intermetallic Mo2Pd3 (I4/mmm, No. 139) | PBEsol (remark: without LO-TO splitting) | highest optical phonon frequency at Γ: 238 cm⁻¹
CN3Nb2Ti2 (C2/m, No. 12) | PET-OMat-S (machine-learned potential) (remark: without LO-TO splitting) | highest optical phonon frequency at Γ: 743 cm⁻¹